With r²SCAN+U, we obtain for Fe14Ca4O25 (P321) (elements: metals) a lowest E_f (antisite pair) of 0.65 eV.
Calculations on half-Heusler SnRhNb (elements: metals) with DFT (r2SCAN) yield a lowest E_f (antisite pair) of 3.37 eV.
With DFT (r2SCAN), we obtain for MgSmGe (I4/mmm) (elements: metals) a lowest E_f (antisite pair) of 2.36 eV.
Calculations on GaFe3Mn (P2_1/m) with DFT (r2SCAN) yield a lowest E_f (antisite pair) of -0.15 eV.
With DFT (r2SCAN), we obtain for Zn2Mo3N (P4_132) a lowest E_f (antisite pair) of 0.96 eV.
Calculations on C15b Ni4MgPr with DFT (r2SCAN) yield a lowest E_f (antisite pair) of 0.85 eV.
With r²SCAN+rVV10, we obtain for BaRh2Sb2 (C2/c) (elements: metals) (remark: another defect is cheaper) a lowest E_f (antisite pair) of 3.73 eV.
With r²SCAN+rVV10, we obtain for TiInCuS3 (Cmcm) (elements: metals) a lowest E_f (antisite pair) of 1.32 eV.